Computed values

* cubic BaTiO3 in Pm-3m, +3% biaxial strain in the (110) plane, other dimensions held: PBE mean nearest-neighbour distance 2.205 angstrom, d_min(O–first shell) 2.039 angstrom, longest O bond length in the first coordination shell 2.069 angstrom
* rhombohedral CoPt₂Al in R3m, No. 160, lattice fixed to that of CoPt₂Ni: rSCAN magnetic moment 0.46 μB/atom
* AlVC2 in P3m1: PET-OMAD-S (machine-learned potential) modulus of rigidity (Hill average) 68.59 GPa, Young's modulus (Voigt–Reuss–Hill average) 183.4 GPa, C11 299.0 GPa, C12 217.0 GPa, C13 91.50 GPa, C33 310.5 GPa
* rhombohedral Si₇C₄Ge₃ in R3m, No. 160, under 0.5 GPa pressure: rev-vdW-DF2 atomic volume 14.3 Å3/atom
* GeSi5N8 in Pm, -3% biaxial strain in the (010) plane, other dimensions held: r2SCAN effective mass of electrons 0.49 m_0
* tetragonal SrSnO₂ in P4mm, No. 99: PBEsol atomic volume 16.9 Å3/atom
* NiZnGe2O6 in C2/c: PBE+U formation energy from the elements -1.88 eV atom⁻¹
* cubic Pd₂AuBi in Fm3̄m, No. 225: PBEsol C44 48.75 GPa, Hill-averaged Poisson ratio 0.416